Computed values

Rb2NaSbO4 (I-4, no. 82) was studied in DFT-PBEsol, where its lowest optical phonon at the zone centre (negative if imaginary) equals 33.41 cm⁻¹, its mean electronic relative permittivity equals 2.853, its long-wavelength refractive index (mean over directions) equals 1.689 and its birefringence (extraordinary less ordinary index) equals -0.012.
Ag5Al4 (Immm, no. 71) was studied in LAK, where its density of states within about 0.2 eV of the Fermi level equals 0.325 states/eV per atom.
Cu2HgSnS2Se2 (C2, no. 5) was studied in PET-OMAD-S (machine-learned potential) (remark: without LO-TO splitting), where its top optical phonon equals 312 cm⁻¹.
Within DFT-PBEsol, Cd6SSe2Te3 (Pm, no. 6) is found to have an energy of formation of -0.46 eV per atom.
TaMoCo5Pt (C2, no. 5) was studied in DFT-r2SCAN (remark: doubtful), where its energy of formation equals -0.10 eV per atom.
Within DFT-HSE06, AlB2-type NbB2 (P6/mmm) (+1.5% shear strain between [11-20] and [0001]) is found to have a density of states within about 0.2 eV of the Fermi level of 0.276 states/eV per atom and a mean Fermi velocity of 10.32 10⁵ m/s.
Mg2Sc6O (Fm-3m) was studied in MS-B86bl, where its volume equals 21.5 Å³ per atom.
Tl2NbO3F (I4mm, no. 107) was studied in LAK, where its hole mass (harmonic mean over directions) equals 1.728 m_e.